| formula | symmetry | case | functional | remark | E$_{surf}$ [J m-2] |
|---|---|---|---|---|---|
| CuGePSe | R3m | (11-20) surface, 17.3 Å film | DFT-LDA | doubtful: it includes the strain energy of another functional's geometry | 0.7 |